Computed values

According to WC+SOC, ScYInGa (P4mm) (on the lattice of LaYInGa) has a computed electronic band gap of 0.00 eV.